Calculated properties

DFT-LDA run on Zr3HfSr2Ba2O12 in #99 (remark: doubtful: it includes the strain energy of another functional's geometry) finished: ΔE_mix vs. P4/mmm BaSrHf2O6 and P4/mmm BaSrZr2O6 = 0.112 meV per atom